Simulation summary

crystal & case & functional & remark & ΔE, separated reactants → adsorbed products, annealed surface [eV] \\
\hline
non-crystalline HfO₂ with 6.7 surface OH groups per square nanometer & reaction acetone → C3H5O* + H* (as an enolate), slab cell with a surface area of 1.19 nm² & HSE06-D3(BJ)//r2SCAN+rVV10 & not checked against measurements; one patch of a glass that a learned potential made & -0.64 \\